Simulation summary

Crystal, System, Functional, Remark, Isotropic ¹³C hyperfine coupling constant [MHz], b(¹³C) (where A∥ = a + 2b) [MHz]
cubic diamond (C), "(Ge_C + O_C) complex, charge +1, spin 1/2, about Cs symmetry, nucleus: C with 3 C at 1.48 to 1.50 Å, with the most spin", r²SCAN on HSE06 geometries, in a test radical the isotropic part was over 25% off the all-electron value, 187, 79.6